Computed values

HISS predicts that an O vacancy with added H and F near the interface of orthorhombic Hf0.5Zr0.5O2(100) on amorphous SiO2 (offset 0.7 Å from interface no. 1 toward the interior of the orthorhombic Hf$_{0.5}$Zr$_{0.5}$O$_2$) (remark: one site in one model; a lower state of another sort isn't counted; not checked against measurements) has an E$_b$ relative to isolated H and F atoms (positive if bound), charge state q = +2 before and after binding of 8.37 eV, a binding energy (positive if bound) relative to a free H atom and a free F atom (Fermi level at the VBM of orthorhombic Hf0.5Zr0.5O2) of 8.37 eV and a binding energy (positive if bound) relative to a free H atom and a free F atom (Fermi level at mid-gap of orthorhombic Hf0.5Zr0.5O2) of 8.37 eV. RPBE//rev-vdW-DF2 predicts that *CH$_3$CH$_2$OH → *CH$_3$CHOH + *H on PF$_3$*-precovered Rh(111), 3.0 PF$_3$* nm⁻² (in-plane cell area 1.01 nm²) (remark: any barrier to entering the layer is left out) has a transition-state energy relative to the gas-phase reactant of 0.89 eV. GGA-PBEsol gives Al diffusion along the Σ5 (310)[001] symmetric tilt grain boundary in bcc Mo (remark: the same calculation in r2SCAN missed its lab check) an aluminum interstitial or interstitialcy migration barrier in the [001] direction of 0.96 eV and an aluminum interstitial or interstitialcy migration barrier in the [1$\bar{3}$0] direction of 0.96 eV. RPBE on rescaled r²SCAN geometries gives the Mn-N pair (Mn on Ir's site and interstitial N) in Ir (Fm-3m) (108-site supercell, 4.22 Å apart, sharing 1 host neighbour, N beside 4 Ir) (remark: not checked against measurements; the functionals find different magnetic states) a binding energy of the complex (positive if association is favoured) of 0.071 eV.